Calculated properties

PET-OMat-S (machine-learned potential) predicts that zinc blende GaAs (-4.5% biaxial strain in the (111) plane, other dimensions held) has a strain energy of 50.68 meV per atom and an average in-plane stress (tensile positive) of -8.419 GPa.
PET-MAD-S 1.6 (machine-learned potential) gives Ge1 Pt1 in No. 194 a wavenumber of the lowest-lying optical phonon at the Brillouin zone centre (negative if imaginary) of 65.54 cm⁻¹.
PBEsol predicts that beta′-MgAg (remark: without LO-TO splitting) has a highest optical phonon frequency at Γ of 210 cm⁻¹.
PBE gives T2-MgAl2C2 (-1% uniaxial strain along [11-20]) a strain energy of 0.920 meV per atom and a uniaxial tensile stress (negative in compression) of -2.498 GPa.